First-principles data

compound & theory & remark & adsorption energy E$_{ads}$ (negative = bound) [eV] \\
\hline
SiH$_4$ on the Si-terminated (10$\bar{1}$2) surface of TaSi$_2$ & r2SCAN+rVV10//rev-vdW-DF2 & the same calculation in rev-vdW-DF2 missed its lab check; some starts fell apart, so it may be short-lived & -0.91 \\